Computed values

compound & space group & case & functional & result \\
\hline
K2CuVS4 & Fddd & at 300 K & r²SCAN+rVV10 & median speed of heat-carrying phonons along the highest-κ direction 2.1 km s⁻¹; median lifetime of heat-carrying phonons along the direction of highest thermal conductivity 2.5 ps \\
weberite Pb$_{2}$Sb$_{2}$O$_{7}$ & Ima2, No. 46 & - & r²SCAN & frequency of the highest polar LO mode 758 cm⁻¹ \\